{"formula": "Fe2Al3", "sg": "I4/mmm", "xc": "DFT-LDA", "net magnetic moment μ [Bohr magnetons per atom]": 0.02}
{"formula": "IrCoGe2", "sg": "P4/mmm", "case": "(110) surface, 6.2 Å film", "xc": "r2SCAN meta-GGA", "net magnetic moment μ [Bohr magnetons per atom]": 0.30}
{"formula": "ordered Ba0.25Ca0.75RuO3", "sg": "Pm", "xc": "DFT (PBEsol)", "remark": "doubtful", "net magnetic moment μ [Bohr magnetons per atom]": 0.32}
{"formula": "MnFe2F8 (101) surface", "sg": "I-42m", "case": "8.7 Å thick layer", "xc": "LDA+U", "remark": "not the ground state", "net magnetic moment μ [Bohr magnetons per atom]": 1.36}
{"formula": "Fe2Al", "sg": "I41/amd", "case": "(001) surface, 11.2 Å film", "xc": "GAM", "net magnetic moment μ [Bohr magnetons per atom]": 1.61}
{"formula": "CrB2", "sg": "R-3m", "case": "(11-20) surface, 5.8 Å film", "xc": "DFT (PBEsol)", "net magnetic moment μ [Bohr magnetons per atom]": 0.15}
{"formula": "Zr4TiAl3", "sg": "Fmmm", "xc": "DFT (PBEsol)", "net magnetic moment μ [Bohr magnetons per atom]": 0.02}
{"formula": "Sc2ZrCo3", "sg": "P4/mmm", "xc": "DFT-LDA", "net magnetic moment μ [Bohr magnetons per atom]": 0.00}
{"formula": "NbWCo4", "sg": "F-43m", "xc": "r2SCAN+rVV10", "net magnetic moment μ [Bohr magnetons per atom]": 1.25}
{"formula": "WCr3", "case": "slab model of the (110) surface, ≈8 Å thick, Cr → Fe substitution at the outermost Cr sites", "xc": "DFT-LDA", "net magnetic moment μ [Bohr magnetons per atom]": 0.63}
{"formula": "LaFe2Si (11-20) surface", "sg": "R-3m", "case": "4.0 Å thick layer", "xc": "r2SCAN+rVV10", "net magnetic moment μ [Bohr magnetons per atom]": 1.25}
{"formula": "RuCo3", "sg": "P-6m2", "case": "(11-20) surface, 6.4 Å film", "xc": "optPBE-vdW", "net magnetic moment μ [Bohr magnetons per atom]": 1.25}
{"formula": "L12 Fe3Ga", "sg": "Pm-3m", "case": "(311) surface, 4.3 Å film", "xc": "r2SCAN+rVV10", "net magnetic moment μ [Bohr magnetons per atom]": 2.04}
{"formula": "MnSeF", "sg": "P3m1", "case": "freestanding sheet, 2-layer", "xc": "HSE06 hybrid DFT", "net magnetic moment μ [Bohr magnetons per atom]": 1.33}
{"formula": "MnRuIrGe (110) surface", "sg": "F-43m", "case": "8.5 Å thick layer", "xc": "HSE06 hybrid DFT", "net magnetic moment μ [Bohr magnetons per atom]": 0.97}
{"formula": "Y2V2O7 (110) surface", "sg": "C2/m", "case": "5.3 Å thick layer", "xc": "HISS", "net magnetic moment μ [Bohr magnetons per atom]": 0.18}